Simulation summary

Zr₄CoAu in I422, Zr_Co⁰, 24-atom supercell, referenced to the pure elements by optB88-vdW (remark: doubtful: it includes the strain energy of another functional's geometry) -> formation energy 1.3 eV
Cs2NaBiF6 in P4/mmm, neutral Bi interstitial, 30-atom cell, from the pure elements by SevenNet-0 (machine-learned potential) -> formation energy 3.2 eV
TaInSe₂ in P3m1, v_In⁰, 36-atom supercell, referenced to the pure elements by PBE (remark: doubtful: it includes the strain energy of another functional's geometry) -> formation energy 0.5 eV
ordered Sn₀.₂₅Ge₀.₇₅Se in Pm, v_Se⁰ (site 4 of 4), 32-atom supercell, referenced to the pure elements by PET-OMat-S (machine-learned potential) (remark: doubtful: it includes the strain energy of another functional's geometry) -> formation energy 2.1 eV
ZnS in Cm, v_S⁰ (site 5 of 5), 30-atom host supercell, S-rich regime by PBEsol -> formation energy 3.7 eV
LiNbO2 in P63/mmc, neutral O interstitial, 32-atom cell, from the pure elements by TPSS (remark: doubtful: it includes the strain energy of another functional's geometry) -> formation energy 2.5 eV
In₂GaAlO₆ in R3, v_O⁰ (site 1 of 2), 40-atom supercell, referenced to the pure elements by MACE-MPA-0 (machine-learned potential) -> formation energy 5.0 eV
Ge₂SiN₄ in Cc, Nᵢ⁰, 28-atom supercell, referenced to the pure elements by MACE-MPA-0+D3(BJ) (machine-learned potential) -> formation energy 3.0 eV
ordered AlAs₀.₅Sb₀.₅ in R3m, v_Al⁰ (next to 3 As and 1 Sb), in-plane biaxial strain of +1.5%, (0001) orientation (pseudocubic {111}), 52-atom simulation cell, elemental phases as reference by LDA (remark: doubtful) -> formation energy 3.0 eV
ordered Mg₀.₄Cd₀.₆Te in Cm, v_Te⁰ (site 3 of 5), 30-atom supercell, referenced to the pure elements by r²SCAN -> formation energy 4.2 eV
Sc2GaBi3 in P-6m2, neutral Bi vacancy (6-fold site), 24-atom cell, from the pure elements by WC (remark: doubtful: it includes the strain energy of another functional's geometry) -> formation energy 2.8 eV
SnPtS3Se in Ima2, neutral S-on-Pt antisite, 24-atom cell, from the pure elements by revTPSS (remark: doubtful: it includes the strain energy of another functional's geometry) -> formation energy 2.7 eV
Bi₂SbTe₃ in P3m1, Te_Sb⁰ (3-fold site), 36-atom supercell, referenced to the pure elements by r2SCAN+D3(BJ) (remark: doubtful: it includes the strain energy of another functional's geometry) -> formation energy 0.0 eV
Ga₂NP in P3m1, Cuᵢ⁰, 36-atom supercell, referenced to the pure elements by PET-OMAD-S (machine-learned potential) -> formation energy 1.2 eV
InGaNAs in R3m, v_Ga⁰, 28-atom supercell, referenced to the pure elements by PBEsol -> formation energy 2.5 eV
WMoS₂Te₂ in P6̄m2, Hᵢ⁰, 24-atom supercell, referenced to the pure elements by MACE-MPA-0 (machine-learned potential) (remark: doubtful: it includes the strain energy of another functional's geometry) -> formation energy 0.3 eV